Simulation summary

Calculations on the reaction [C2H3O2]* + Ru(tmm)(CO)3 → [C2H3O2]Ru(tmm)(CO)2* + CO (Ru(tmm)(CO)3 = tricarbonyl(trimethylenemethane)ruthenium) at a full inhibitor layer of acetic acid (bound by AcOH → C2H3O2* + ½ H2; 7.6 per nm²), less one molecule per cell, on Ru(0001) (clean surface) (1.57 nm² surface unit cell) with r2SCAN+rVV10 (remark: an unconfirmed saddle) yield a reacting Ru-O distance at the transition state of 2.69 Å and a reacting Ru-C distance at the transition state of 2.69 Å.

With HISS, we obtain for a Ga vacancy near the interface of Al2O3 on GaN(0001) (0.8 Å into GaN from interface 1, Ga-polarity (0001) face of GaN touching Al2O3, 3 bonds to N and 1 to O) (remark: one site in one model; the defect moves or rebonds away from this site; includes a wider rearrangement of the stack; not converged with the cell's size; the same calculation in HSE06 missed its lab check) a transition level above valence band of GaN (+4/+3) of 0.72 eV, a transition level above valence band of GaN (+3/+2) of 1.89 eV and a transition level above valence band of GaN (+2/-2) of 2.01 eV.

Calculations on substitutional Ge on the Ga site in 3C-GaP (q = +1, defect density 1×10²⁰ cm⁻³, RTA at 300 K, without phonon-carrier scattering) with r2SCAN + T-matrix and Boltzmann transport (remark: this method missed its lab check on dopants that give free carriers; the defect's scattering is probably a little low) yield a phonon frequency (below which 50% of the heat is carried) of 2.0 THz and a phonon mean free path (below which 50% of the heat is carried) of 810 nm.

Calculations on the reaction SnCl4(g) → SnCl3* + Cl* (dissociative adsorption) at two bonded surface atoms (bare Si and bare Si) on otherwise H-covered Si(110) (1.25 nm² cell) with r2SCAN+rVV10 (remark: not checked against measurements) yield a reaction energy (from the separated reactants to the product) of -3.17 eV.

Calculations on an In atom (with a share of the trapped electrons; neighbours O at 2.17, 2.22, 2.26 and 2.49 Å; nearest metal Zn at 3.07 Å; 3.99 Å from the defect) at interstitial H (charge -1; as a hydroxyl; nearest metals Zn at 2.2 Å, In at 2.4 Å, Zn at 2.5 Å, In at 2.6 Å and Zn at 2.6 Å) in amorphous In-Zn oxide (In:Zn = 1:3) with LAK ΔSCF on r2SCAN geometries (remark: not checked against measurements; a learned potential made the glass; it may ionize in a larger cell; metals trap two of the electrons, and in HSE06 such forms are almost never as stable as charge +1; includes a lasting rearrangement of the glass; without the cell's charged background, about 0.2 eV higher per unit of positive charge) yield a core-level In 3d binding-energy shift (relative to its element's mean in the defect-free film) of -0.69 eV.

With HSE06, we obtain for Si on Zr's site in monoclinic ZrO2 (P21/c) (net spin 0 μB at charge 0 and 1 μB at charge -1, in a metastable form at charge -1) (remark: the host also self-traps holes; such energies were too low in their lab check) a vertical emission energy if radiative (hole capture at charge -1) of 4.28 eV.

Calculations on Ti on Al's site in B2 RuAl (Pm-3m) with RPBE (remark: not checked against measurements) yield an isotropic principal value of the elastic dipole (positive if it expands the crystal) of 2.8 eV.

Calculations on monoclinic (P21/c) HfO2 with Sc on 12.5% of the cation sites and Nb on 12.5% of the cation sites (stress-free, one quasi-random Hf24Sc4Nb4O64 cell) with HSE06 (remark: not checked against measurements) yield a theoretical band gap (counting any defect levels) of 4.41 eV.

With RPBE//rev-vdW-DF2, we obtain for O3 adsorbed on Ir(111) precovered with 9.7 O per nm² (1.03 nm² cell) (remark: the same calculation in rev-vdW-DF2 missed its lab check on clean surfaces; the layer rearranges into a higher form than its reference, and a lower one may exist; it may split as it lands; the search may have missed a lower arrangement of the layer) an adsorption energy (negative if bound) of -0.58 eV.

Calculations on trisilylamine adsorbed on bare Ge(100), with buckled dimers (p(2×2)) (coverage 0.78 per nm², reacted: split into Si3NH8 (on Ge) and H (on Ge), 1 Si-H bond opened) with RPBE-D3//r2SCAN+rVV10 (remark: the same calculation in r2SCAN+rVV10 missed its lab check; other products may be lower) yield a reactive adsorption energy from the gas (negative if exothermic) of -1.41 eV.

With r²SCAN, we obtain for a Zn atom (bonded to 3 O; 3.52 Å from the defect) at interstitial H (charge +1; as a hydroxyl; nearest metals Zn at 2.5 Å, In at 2.6 Å, Zn at 2.6 Å, In at 2.8 Å and In at 3.0 Å) in underdense amorphous InGaZnO4 of density 4.75 g/cm³ (remark: not checked against measurements; a learned potential made the glass; without the cell's charged background, about 0.2 eV higher per unit of positive charge; with the core hole its sign may differ) an initial-state Zn 1s binding-energy shift (relative to its element's mean in the defect-free film) of 0.95 eV and an initial-state Zn 1s binding-energy shift (relative to the same atom without the defect) of 0.14 eV.

With RPBE//rev-vdW-DF2, we obtain for the elementary step CH3CH(C)NC(CH3)NCH(CH)CH3* + * → CH3CH(C)NC(CH3)N* + CH3CHCH* on Co(0001) an activation barrier from the adsorbed reactant of 1.17 eV.